First-principles data

Task: estimate the r2SCAN+rVV10 result for a surface W atom (bonded to 10 W, and to N of the adsorbate; 0.1 Å above the adsorbate-free surface's top heavy atom; one of 2 alike) beside the adsorbed product of the step NMe2* → MeN=CH2* + H* (earlier: NMe2 is adsorbed alone) on clean W(110) (at a coverage of 0.88/nm²) (remark: the product may have lower forms).
Answer: shortest bond length W-W 2.71 Å, longest bond length W-W 3.19 Å and bond length W-N (to the adsorbate) 2.22 Å